First-principles data

Formula, Symmetry, expt., Method, Remark, Energy of formation [eV/atom]
YAg3Ge, P4mm, -, GAM, -, -0.01
SnCd₄GeO₈, "C2/m, no. 12", -, optB86b-vdW, doubtful: it includes the strain energy of another functional's geometry, -1.45
HfZrSe3Te, P3m1, -, r2SCAN+D3(BJ), -, -1.42
ZrHgAg₂STe₃, "Cm, no. 8", -, PET-OMAD-S (machine-learned potential), -, -0.31
Hg₂Cd₃Se₂Te₃, "R3m, no. 160", -, r2SCAN, -, -0.47
rhombohedral BaTiO3, R3m, BaTiO3 (α): formation enthalpy = -1651.8 kJ/mol (298 K), PBEsol, -, -3.26
In₂Ni₉Sb, "P3̄m1, no. 164", -, PBEsol, -, -0.12
SnIrSe₄, "C2/m, no. 12", -, rVV10, -, -0.28
Ga₄Ge₂TeSe, "I4̄, no. 82", -, MS-PBEl, -, -0.20
Cd₃ZnS₄, "I4̄2m, no. 121", -, HSE06, doubtful: it includes the strain energy of another functional's geometry, -0.79
Pd₃Ni₃Ti₂, "C222, no. 21", -, OFR2, -, -0.48
TiMo2AlC2, P63/mmc, -, SevenNet-0 (machine-learned potential), -, -0.54
Ru₃Ta₂Lu, "P4/mmm, no. 123", -, r2SCAN, -, -0.51
Ba4As2BrI, R-3m, -, mBEEF, -, -1.84
NiCu4, I4/m, -, SCAN, doubtful: it includes the strain energy of another functional's geometry, 0.02
Ti4NiPd, Cmmm, -, LDA, doubtful: it includes the strain energy of another functional's geometry, -0.36
Ba₄O₃, "P4̄3m, no. 215", -, r2SCAN, -, -2.31
FeLu₂KO₆, "R3̄, no. 148", -, PBEsol, -, -2.34
Cu₃MgPd₂, "P4/mmm, no. 123", -, BEEF-vdW, -, -0.17
In₇P₆Sb, "R3m, no. 160", -, r2SCAN+D4, -, -0.32
Sn2SiGe3, P3m1, -, MS2, doubtful: it includes the strain energy of another functional's geometry, 0.10
Ga₃Al₂P₄Bi, "R3m, no. 160", -, LDA, doubtful: it includes the strain energy of another functional's geometry, -0.34
Li₆SrF₈, "R3̄, no. 148", -, PET-MAD-S 1.6 (machine-learned potential), -, -3.33
GaAl6Sb7, R3m, -, PBEsol, -, -0.12
Mg₂GeZnO₄, "Pmm2, no. 25", -, rVV10, -, -1.97
Zr4TiNb3Ge4, I-42m, -, r2SCAN, -, -0.78
La2PAs, R-3m, -, PET-OMAD-S (machine-learned potential), -, -1.40
ZnCdMg₂S₄, "Amm2, no. 38", -, AM05, -, -0.98
Cu2CdPbSTe3, Cm, -, SevenNet-0 (machine-learned potential), -, -0.25
Ga₃InN₃Sb, "P3m1, no. 156", -, r2SCAN, -, -0.14
SrLiP, "P4/nmm, no. 129", -, RPA@r2SCAN, -, -1.14
InNiZr₂, "P4/mmm, no. 123", -, HSE06, -, -0.31